DFT results

We ran r2SCAN on silicon-on-lutetium-site plus lutetium monovacancy pair in lutetium silicide (LuSi) (Cmcm) (remark: this method missed its lab check on diffusion in compounds; its lowest form is 2 × Lu vacancy plus Si interstitial; a lower path may exist) and found that its E_m (∥ b) from the lowest metastable minimum on the path is 1.89 eV, its activated-state energy for defect transport in the b direction, measured from the unreconstructed structure is 1.98 eV, its migration barrier along c is 1.72 eV, its Q∥c (formation plus migration), stoichiometric crystal at 300 °C is 6.48 eV, its c-direction migration barrier E_m (reference: lowest metastable intermediate on the path) is 1.58 eV and its transition-state energy for migration along the c axis, referenced to the unreconstructed defect is 1.67 eV. We ran BEEF-vdW on rev-vdW-DF2 geometries on an ordered monolayer of the amine C12H27N (R-NH2 → RNH2*, R = dodecyl) on clean monoclinic ZrO2(-111) (molecules packed at 4.51 per nm², 2 to a cell) (remark: this kind of calculation missed its lab check; such changes were mostly too negative) and found that its WF shift vs. uncoated substrate (flat-band vacuum-level step) is -2.36 eV. When the reaction Si-H* + SiH3Me → Si-SiH2Me* + H2 (SiH3Me = methylsilane) on Si(100)-(2×1), with one H on each dimer atom (1.18 nm² cell, gas at 10 Pa) is calculated with transition-state theory on r2SCAN+rVV10 (remark: this method missed its lab check on sticking probabilities; with estimated vibrations), the log10 of net reaction events per site per second at 150 °C, disregarding competing reactions is -24.4, the log10 of net reaction events per site per second at 250 °C, disregarding competing reactions is -19.4, the log10 of net reaction events per site per second at 350 °C, disregarding competing reactions is -16.0 and the log10 of net reaction events per site per second at 450 °C, disregarding competing reactions is -13.5. When an ordered monolayer of the phosphonic acid C8H19O3P (R-PO(OH)2 → RPO3H* + ½ H2, R = octyl) on bare W(110) (4.72 molecules per nm², 1 per cell) is calculated with rev-vdW-DF2 (remark: this kind of calculation missed its lab check; such changes were mostly too negative), the work-function modification Δϕ due to the coating is -3.15 eV.